Calculations on BiMgFe2O6 (space group R3) with r2SCAN+U yield a C15 of 6.0 GPa.

With r2SCAN, we obtain for YSc2Mg (space group I4/mmm) a bare plasma frequency ωpl of 2.28 eV, an RMS Fermi velocity of 2.58 ×10⁵ m/s, a product of electrical resistivity ρ and carrier mean free path λ of 27.4 ×10⁻¹⁶ Ω m², a smallest principal plasma frequency of 1.17 eV, a max. plasma freq. of 2.66 eV and a best-axis ρλ of 21.1 ×10⁻¹⁶ Ω m².